DFT results

Calculations on an O atom (bonded to 3 Ga; 3.82 Å from the defect) at interstitial H (charge +1; as a hydroxyl; nearest metals Ga at 2.3 Å, Ga at 2.6 Å, In at 2.6 Å, In at 3.0 Å and Ga at 3.0 Å) in amorphous In-Ga-Zn oxide (In:Ga:Zn = 2:3:1) with LAK on r²SCAN geometries (remark: such values missed their lab check; a learned potential made the glass) yield a ¹⁷O quadrupolar coupling constant C_Q of 4.65 MHz.
Calculations on an O atom (bonded to 4 In; 3.88 Å from the defect) at interstitial H (charge +1; as a hydroxyl; nearest metals Zn at 2.4 Å, In at 2.6 Å, Zn at 2.7 Å, In at 2.7 Å and In at 2.8 Å) in amorphous indium-zinc oxide (5:1 In:Zn) with LAK on r²SCAN geometries (remark: such values missed their lab check; a learned potential made the glass) yield a ¹⁷O quadrupolar coupling constant C_Q of 2.31 MHz.
Calculations on an O atom (bonded to 2 Ga and 1 Zn; 2.99 Å from the defect) at an O vacancy holding one H (charge +1; as H on metal; the missing O was bonded to 1 In and 2 Ga; nearest metals Ga at 1.8 Å, Ga at 2.2 Å, In at 3.3 Å, In at 3.4 Å and Ga at 3.5 Å) in a-In–Ga–Zn–O with cation ratio In:Ga:Zn = 1:2:1 with HSE06 on r²SCAN geometries (remark: such values missed their lab check; a learned potential made the glass) yield a ¹⁷O quadrupolar coupling constant C_Q of 4.14 MHz.
With HSE06 on r²SCAN geometries, we obtain for an O atom (bonded to 3 Ga; 3.90 Å from the defect) at an O vacancy (charge +2; the missing O was bonded to 2 Ga and 1 Zn; nearest metals Zn at 2.6 Å, Zn at 3.0 Å, Ga at 3.1 Å, Ga at 3.2 Å and Ga at 3.6 Å) in amorphous Ga-Zn oxide (Ga:Zn = 2:1) (remark: such values missed their lab check; a learned potential made the glass) a ¹⁷O quadrupolar coupling constant C_Q of 5.67 MHz.
With r2SCAN, we obtain for an O atom (bonded to 1 In and 2 Ga at 1.82 to 2.03 Å) in amorphous indium-gallium oxide (1:2 In:Ga) (defect-free quenched configuration #8) (remark: such values missed their lab check; a learned potential made the glass) a ¹⁷O quadrupolar coupling constant C_Q of 5.43 MHz and a quadrupole asymmetry parameter η of 0.04.
Calculations on an O atom (bonded to 1 In, 1 Ga and 1 Zn; 3.98 Å from the defect) at an O vacancy holding one H (charge -1; as H on metal; the missing O was bonded to 2 In, 1 Ga and 1 Zn; nearest metals Zn at 1.8 Å, Ga at 2.0 Å, In at 2.2 Å, In at 2.6 Å and In at 3.3 Å) in a-In–Ga–Zn–O with cation ratio In:Ga:Zn = 3:2:1 with HSE06 on r²SCAN geometries (remark: such values missed their lab check; a learned potential made the glass; it may ionize in a larger cell; metals trap two of the electrons, and in HSE06 such forms are almost never as stable as charge +1; includes a lasting rearrangement of the glass) yield a ¹⁷O quadrupolar coupling constant C_Q of 6.74 MHz.
With LAK on r²SCAN geometries, we obtain for an O atom (bonded to 1 In, 1 Ga and 1 Zn; 2.60 Å from the defect) at an O vacancy with one H 3.7 Å away (charge -1; as H on metal; the missing O was bonded to 1 In, 1 Ga and 2 Zn; the metals nearest to the vacant site are Ga at 1.2 Å, Ga at 1.7 Å, Ga at 2.8 Å, Zn at 3.0 Å and In at 3.3 Å) in amorphous InGaZnO4 generated with a cooling rate of 3 K/ps (remark: such values missed their lab check; a learned potential made the glass; it may ionize in a larger cell; metals trap two of the electrons, and in HSE06 such forms are almost never as stable as charge +1; the sign means little, as η is near 1) a ¹⁷O quadrupolar coupling constant C_Q of -4.23 MHz.
With r2SCAN, we obtain for an O atom (bonded to 3 Ga; 2.92 Å from the defect) at an O vacancy (charge 0; the missing O was bonded to 1 In and 2 Ga; nearest metals Ga at 1.3 Å, Ga at 1.8 Å, In at 2.4 Å, Ga at 3.3 Å and Ga at 3.6 Å) in amorphous indium-gallium oxide (1:5 In:Ga) (remark: such values missed their lab check; a learned potential made the glass) a ¹⁷O quadrupolar coupling constant C_Q of 5.74 MHz and a quadrupole asymmetry parameter η of 0.21.
Calculations on an O atom (bonded to 3 In and 1 Ga at 2.08 to 2.27 Å) in amorphous indium-gallium oxide (2:1 In:Ga) (defect-free quenched configuration #6) with HSE06 on r²SCAN geometries (remark: such values missed their lab check; a learned potential made the glass) yield a ¹⁷O quadrupolar coupling constant C_Q of 2.21 MHz.
Calculations on an O atom (bonded to 1 In and 2 Zn; 1.99 Å from the defect) at interstitial H (charge +1; as a hydroxyl; nearest metals Zn at 2.4 Å, Zn at 2.6 Å, In at 2.7 Å, In at 2.9 Å and In at 2.9 Å) in amorphous indium-zinc oxide (2:1 In:Zn) with LAK on r²SCAN geometries (remark: such values missed their lab check; a learned potential made the glass) yield a ¹⁷O quadrupolar coupling constant C_Q of -4.55 MHz.
Calculations on an O atom (bonded to 1 In, 1 Ga and 1 Zn; 3.89 Å from the defect) at an O vacancy (charge 0; the missing O was bonded to 2 In and 2 Ga; nearest metals In at 1.9 Å, Ga at 2.1 Å, Ga at 2.2 Å, In at 2.4 Å and Zn at 2.9 Å) in a-In–Ga–Zn–O with cation ratio In:Ga:Zn = 2:1:2 with LAK on r²SCAN geometries (remark: such values missed their lab check; a learned potential made the glass; it may ionize in a larger cell) yield a ¹⁷O quadrupolar coupling constant C_Q of 5.36 MHz.
Calculations on an O atom (neighbours In at 2.05 Å (which has 5 O), In at 2.10 Å (6 O), In at 2.11 Å (5 O); 2.69 Å from the defect) at interstitial H (charge -1; as H on metal; nearest metals In at 1.8 Å, In at 2.1 Å, Zn at 3.0 Å, In at 3.1 Å and In at 3.4 Å) in a-In–Ga–Zn–O with cation ratio In:Ga:Zn = 4:1:1 with HSE06 on r²SCAN geometries (remark: such values missed their lab check; a learned potential made the glass; usually not the lowest form at this charge) yield a ¹⁷O quadrupolar coupling constant C_Q of 5.41 MHz and a quadrupole asymmetry parameter η of 0.70.
With r2SCAN, we obtain for an O atom (bonded to 1 Ga and 2 Zn; 3.44 Å from the defect) at an O vacancy (charge +2; the missing O was bonded to 2 Ga and 1 Zn; nearest metals Zn at 2.5 Å, Ga at 2.9 Å, Ga at 2.9 Å, Zn at 2.9 Å and Ga at 3.1 Å) in amorphous gallium-zinc oxide (1:1 Ga:Zn) (remark: such values missed their lab check; a learned potential made the glass; includes a lasting rearrangement of the glass) a ¹⁷O quadrupolar coupling constant C_Q of 5.29 MHz and a quadrupole asymmetry parameter η of 0.85.
Calculations on an O atom (bonded to 1 In and 3 Zn; 3.61 Å from the defect) at an O vacancy (charge 0; the missing O was bonded to 1 Ga and 3 Zn; nearest metals Ga at 1.4 Å, Zn at 1.7 Å, Zn at 1.8 Å, Zn at 2.5 Å and Zn at 3.5 Å) in a-In–Ga–Zn–O with cation ratio In:Ga:Zn = 1:3:6 with r2SCAN (remark: such values missed their lab check; a learned potential made the glass) yield a ¹⁷O quadrupolar coupling constant C_Q of -2.74 MHz and a quadrupole asymmetry parameter η of 0.35.
With HSE06 on r²SCAN geometries, we obtain for an O atom (bonded to 4 Zn; 2.95 Å from the defect) at an O vacancy (charge +2; the missing O was bonded to 4 Zn; nearest metals Zn at 2.0 Å, Zn at 2.2 Å, Zn at 2.6 Å, Zn at 2.9 Å and Zn at 3.3 Å) in amorphous gallium-zinc oxide (1:5 Ga:Zn) (remark: such values missed their lab check; a learned potential made the glass) a ¹⁷O quadrupolar coupling constant C_Q of -2.93 MHz.
Calculations on an O atom (bonded to 1 In and 3 Zn; 3.92 Å from the defect) at interstitial H (charge +1; as a hydroxyl; nearest metals Zn at 2.5 Å, Zn at 2.5 Å, Zn at 2.5 Å, Zn at 2.6 Å and Zn at 2.8 Å) in a-In–Ga–Zn–O with cation ratio In:Ga:Zn = 5:1:6 with r2SCAN (remark: such values missed their lab check; a learned potential made the glass; includes a lasting rearrangement of the glass) yield a ¹⁷O quadrupolar coupling constant C_Q of 1.31 MHz and a quadrupole asymmetry parameter η of 0.74.
With r2SCAN, we obtain for an O atom (bonded to 4 In; 3.36 Å from the defect) at two interstitial H from a split H2 (charge 0; as one H on metal and a hydroxyl; the metals nearest to either H are In at 1.9 Å, In at 2.4 Å, Ga at 2.4 Å, In at 2.5 Å and In at 2.9 Å) in amorphous indium-gallium oxide (3:1 In:Ga) (remark: such values missed their lab check; a learned potential made the glass; the sign means little, as η is near 1) a ¹⁷O quadrupolar coupling constant C_Q of -2.11 MHz and a quadrupole asymmetry parameter η of 0.95.
With r2SCAN, we obtain for an O atom (bonded to 4 Zn; 2.83 Å from the defect) at an O vacancy holding one H (charge -1; as H on metal; the missing O was bonded to 1 Ga and 3 Zn; nearest metals Zn at 1.8 Å, Zn at 1.9 Å, Ga at 2.3 Å, Zn at 2.4 Å and Zn at 3.3 Å) in amorphous gallium-zinc oxide (1:2 Ga:Zn) (remark: such values missed their lab check; a learned potential made the glass; metals trap two of the electrons, and in HSE06 such forms are almost never as stable as charge +1; includes a lasting rearrangement of the glass) a ¹⁷O quadrupolar coupling constant C_Q of -1.61 MHz and a quadrupole asymmetry parameter η of 0.27.
Calculations on an O atom (bonded to 2 Ga and 1 Zn at 1.83 to 1.97 Å) in a-In–Ga–Zn–O with cation ratio In:Ga:Zn = 1:4:1 (defect-free quenched configuration #4) with HSE06 on r²SCAN geometries (remark: such values missed their lab check; a learned potential made the glass) yield a ¹⁷O quadrupolar coupling constant C_Q of 3.90 MHz.
Calculations on an O atom (bonded to 4 In; 3.38 Å from the defect) at an O vacancy with one H 2.0 Å away (charge -1; as H on metal; the missing O was bonded to 3 In; the metals nearest to the vacant site are In at 1.7 Å, In at 1.7 Å, In at 2.2 Å, Ga at 3.6 Å and Ga at 3.6 Å) in a-In–Ga–Zn–O with cation ratio In:Ga:Zn = 3:1:2 with HSE06 on r²SCAN geometries (remark: such values missed their lab check; a learned potential made the glass; metals trap two of the electrons, and in HSE06 such forms are almost never as stable as charge +1) yield a ¹⁷O quadrupolar coupling constant C_Q of 3.45 MHz.
With LAK on r²SCAN geometries, we obtain for an O atom (of a hydroxyl; neighbours Zn at 2.04 Å (which has 4 O), Ga at 2.07 Å (5 O), Zn at 2.31 Å (4 O); H at 0.988 Å; 0.99 Å from the defect) at interstitial H (charge -1; as a hydroxyl; nearest metals Zn at 2.4 Å, Ga at 2.6 Å, Zn at 2.6 Å, Ga at 2.7 Å and Zn at 2.8 Å) in a-In–Ga–Zn–O with cation ratio In:Ga:Zn = 1:1:4 (remark: such values missed their lab check; a learned potential made the glass; the structure isn't a minimum in HSE06; it may ionize in a larger cell; metals trap two of the electrons, and in HSE06 such forms are almost never as stable as charge +1; includes a lasting rearrangement of the glass) a ¹⁷O quadrupolar coupling constant C_Q of 5.16 MHz and a quadrupole asymmetry parameter η of 0.83.
With HSE06 on r²SCAN geometries, we obtain for an O atom (bonded to 2 Ga and 1 Zn; 3.72 Å from the defect) at an O vacancy holding two H (charge +2; as one H on metal and a hydroxyl; the missing O was bonded to 3 Ga; nearest metals Ga at 1.8 Å, Ga at 2.0 Å, Ga at 2.2 Å, Ga at 3.1 Å and Zn at 3.6 Å) in amorphous Ga-Zn oxide (Ga:Zn = 5:1) (remark: such values missed their lab check; a learned potential made the glass) a ¹⁷O quadrupolar coupling constant C_Q of 5.80 MHz.
With r2SCAN, we obtain for an O atom (bonded to 1 In and 3 Zn; 3.03 Å from the defect) at interstitial H (charge +1; as a hydroxyl; nearest metals Zn at 2.4 Å, In at 2.5 Å, Zn at 2.5 Å, In at 2.6 Å and Zn at 3.0 Å) in amorphous indium-zinc oxide (1:3 In:Zn) (remark: such values missed their lab check; a learned potential made the glass) a ¹⁷O quadrupolar coupling constant C_Q of -2.09 MHz and a quadrupole asymmetry parameter η of 0.47.
With LAK on r²SCAN geometries, we obtain for an O atom (bonded to 1 In, 1 Ga and 2 Zn; 3.92 Å from the defect) at an O vacancy (charge 0; the missing O was bonded to 1 In and 2 Zn; nearest metals Zn at 1.9 Å, Zn at 2.0 Å, Ga at 2.7 Å, In at 2.7 Å and Zn at 3.5 Å) in amorphous In-Ga-Zn oxide (In:Ga:Zn = 1:1:2) (remark: such values missed their lab check; a learned potential made the glass) a ¹⁷O quadrupolar coupling constant C_Q of -2.80 MHz.
Calculations on an O atom (bonded to 3 In; 3.31 Å from the defect) at interstitial H (charge -1; as a hydroxyl; nearest metals In at 2.5 Å, In at 2.6 Å, In at 2.7 Å, In at 2.9 Å and In at 3.0 Å) in amorphous In2O3 (a-In2O3) with HSE06 on r²SCAN geometries (remark: such values missed their lab check; a learned potential made the glass; it may ionize in a larger cell; metals trap two of the electrons, and in HSE06 such forms are almost never as stable as charge +1) yield a ¹⁷O quadrupolar coupling constant C_Q of 4.17 MHz.
With HSE06 on r²SCAN geometries, we obtain for an O atom (bonded to 2 In and 1 Ga; 3.22 Å from the defect) at an O vacancy with one H 2.9 Å away (charge -1; as H on metal; the missing O was bonded to 2 In, 1 Ga and 1 Zn; the metals nearest to the vacant site are Ga at 1.6 Å, In at 1.9 Å, Zn at 2.3 Å, In at 2.3 Å and Zn at 3.0 Å) in amorphous In-Ga-Zn oxide (In:Ga:Zn = 2:1:1) (remark: such values missed their lab check; a learned potential made the glass; it may ionize in a larger cell; metals trap two of the electrons, and in HSE06 such forms are almost never as stable as charge +1) a ¹⁷O quadrupolar coupling constant C_Q of 5.15 MHz.
Calculations on an O atom (bonded to 2 In and 1 Ga at 1.84 to 2.06 Å) in amorphous indium-gallium oxide (1:1 In:Ga) (defect-free quenched configuration #5) with r2SCAN (remark: such values missed their lab check; a learned potential made the glass) yield a ¹⁷O quadrupolar coupling constant C_Q of 5.10 MHz and a quadrupole asymmetry parameter η of 0.24.
Calculations on an O atom (bonded to 2 In and 2 Zn; 2.40 Å from the defect) at interstitial H (charge -1; as H on metal; nearest metals Zn at 1.7 Å, In at 1.9 Å, Zn at 2.6 Å, In at 3.2 Å and In at 3.3 Å) in amorphous In-Ga-Zn oxide (In:Ga:Zn = 5:1:3) with LAK on r²SCAN geometries (remark: such values missed their lab check; a learned potential made the glass; usually not the lowest form at this charge; includes a lasting rearrangement of the glass; the sign means little, as η is near 1) yield a ¹⁷O quadrupolar coupling constant C_Q of -3.51 MHz.
With LAK on r²SCAN geometries, we obtain for an O atom (bonded to 2 In and 1 Zn; 3.37 Å from the defect) at an O vacancy with one H 3.6 Å away (charge -1; as H on metal; the missing O was bonded to 1 In and 3 Zn; the metals nearest to the vacant site are In at 2.0 Å, Zn at 2.1 Å, In at 2.4 Å, In at 2.6 Å and Zn at 3.1 Å) in amorphous In-Zn oxide (In:Zn = 1:1) (remark: such values missed their lab check; a learned potential made the glass; it may ionize in a larger cell; metals trap two of the electrons, and in HSE06 such forms are almost never as stable as charge +1) a ¹⁷O quadrupolar coupling constant C_Q of 4.57 MHz.
With HSE06 on r²SCAN geometries, we obtain for an O atom (bonded to 4 Zn; 2.49 Å from the defect) at an O vacancy holding one H (charge -1; as H on metal; the missing O was bonded to 4 Zn; nearest metals Zn at 1.9 Å, Zn at 1.9 Å, Zn at 2.0 Å, Zn at 2.5 Å and In at 3.0 Å) in amorphous indium-zinc oxide (1:5 In:Zn) (remark: such values missed their lab check; a learned potential made the glass; it may ionize in a larger cell; metals trap two of the electrons, and in HSE06 such forms are almost never as stable as charge +1) a ¹⁷O quadrupolar coupling constant C_Q of 1.65 MHz.
Calculations on an O atom (neighbours Ga at 1.87 Å (which has 4 O), Ga at 1.93 Å (6 O), Ga at 1.94 Å (3 O); 2.72 Å from the defect) at an O vacancy with one H 3.0 Å away (charge -1; as H on metal; the missing O was bonded to 3 Ga; the metals nearest to the vacant site are Ga at 1.5 Å, Ga at 1.8 Å, Ga at 2.3 Å, Ga at 3.2 Å and Ga at 3.5 Å) in amorphous Ga2O3 with HSE06 on r²SCAN geometries (remark: such values missed their lab check; a learned potential made the glass; metals trap two of the electrons) yield a ¹⁷O quadrupolar coupling constant C_Q of 6.59 MHz and a quadrupole asymmetry parameter η of 0.29.